Calculated properties

| Compound | Symmetry | Functional | Result |
|---|---|---|---|
| Ba2LaUS6 | P2_1/c | HSE06 | computed smallest direct band-gap energy Eg,dir 2.75 eV |
| MgMnV4O12 | C2 | r2SCAN+U | computed smallest direct band-gap energy Eg,dir 2.06 eV |
| Al3RhS6 | R-3 | r2SCAN | computed smallest direct band-gap energy Eg,dir 1.32 eV |
| Ba2GaTiTe5 | Cmc2_1 | HSE06 | computed smallest direct band-gap energy Eg,dir 1.13 eV; bandgap calculated with spin–orbit coupling (SOC) 1.14 eV |
| RbSbSe2 | P-1 | HSE06 | computed smallest direct band-gap energy Eg,dir 2.28 eV; bandgap calculated with spin–orbit coupling (SOC) 2.14 eV; computed direct gap Eg,dir with spin-orbit coupling included 2.23 eV |
| PtC4N2H16Cl6 | Immm | HSE06 | computed smallest direct band-gap energy Eg,dir 3.58 eV; bandgap calculated with spin–orbit coupling (SOC) 3.46 eV; computed direct gap Eg,dir with spin-orbit coupling included 3.47 eV |
| Rb2IrBr2Cl4 | I4/mmm | HSE06 | computed smallest direct band-gap energy Eg,dir 1.22 eV |
| RbTl3Ce2S6 | C2/m | r2SCAN+rVV10 | computed smallest direct band-gap energy Eg,dir 0.54 eV; bandgap calculated with spin–orbit coupling (SOC) 0.35 eV |
| Tl3Y2NpS6 | C2/m | HSE06 | computed smallest direct band-gap energy Eg,dir 2.36 eV |
| PbV(OH)2F3 | P-1 | HSE06 | computed smallest direct band-gap energy Eg,dir 3.49 eV; bandgap calculated with spin–orbit coupling (SOC) 3.41 eV |
| Y4N2Te2S | C2/m | r2SCAN | computed smallest direct band-gap energy Eg,dir 0.74 eV; bandgap calculated with spin–orbit coupling (SOC) 0.65 eV |
| ordered NaBr0.75Cl0.25 | Pm-3m | HSE06 | computed smallest direct band-gap energy Eg,dir 5.73 eV; bandgap calculated with spin–orbit coupling (SOC) 5.56 eV; computed direct gap Eg,dir with spin-orbit coupling included 5.56 eV |
| Hf(SeO4)2 | P-3m1 | r2SCAN+rVV10 | computed smallest direct band-gap energy Eg,dir 4.55 eV; bandgap calculated with spin–orbit coupling (SOC) 4.54 eV |
| K3Cr(OH)6 | R-3c | r2SCAN+U | computed smallest direct band-gap energy Eg,dir 3.42 eV |
| K3ScBr6 | P21/c | HSE06 | computed smallest direct band-gap energy Eg,dir 4.85 eV; bandgap calculated with spin–orbit coupling (SOC) 4.69 eV; computed direct gap Eg,dir with spin-orbit coupling included 4.69 eV |
| ordered Ba0.5Sr0.5AmO3 | P2_1/m | HSE06 | computed smallest direct band-gap energy Eg,dir 2.69 eV |